Computed values

According to r2SCAN, DyPS4 (No. 142) (T/K = 300) has a lattice thermal conductivity of 1.5 W/(m K), an isotopically pure lattice thermal conductivity of 1.5 W/(m K), a lattice thermal conductivity in 100 nm grains of 1.0 W/(m K), a lattice thermal diffusivity of 0.97 mm²/s, an isochoric heat capacity of 1.56 MJ/(m³ K) and a heat capacity weighted anharmonic linewidth percent of frequency of 3.3.
At the r2SCAN+rVV10 level, CsAu3Se2 (P-3m1) (at 300 K) shows a lattice thermal conductivity of 0.48 W/(m K), an isotopically pure lattice thermal conductivity of 0.48 W/(m K), a lattice thermal conductivity in 100 nm grains of 0.43 W/(m K), a lattice thermal diffusivity of 0.35 mm²/s, an isochoric heat capacity of 1.37 MJ/(m³ K) and a heat capacity weighted anharmonic linewidth percent of frequency of 6.0.
According to r2SCAN, V3B2 (No. 127) (T/K = 600) (remark: metallic, and in good metals electrons carry most of the heat; by r2SCAN, their part is 75 W/(m K) at 300 K; the lattice part leaves out scattering by electrons, so may be too high) has a lattice thermal conductivity of 51 W/(m K), an isotopically pure lattice thermal conductivity of 51 W/(m K), a lattice thermal conductivity in 100 nm grains of 26 W/(m K), a lattice thermal diffusivity of 13 mm²/s, an isochoric heat capacity of 3.86 MJ/(m³ K) and a heat capacity weighted anharmonic linewidth percent of frequency of 0.71.
According to r2SCAN+U, LiNbO3-type FeScO3 (No. 161) (T/K = 600) has a lattice thermal conductivity (a) of 5.9 W/(m K), a lattice thermal conductivity (b) of 5.9 W/(m K) and a lattice thermal conductivity (c) of 5.7 W/(m K).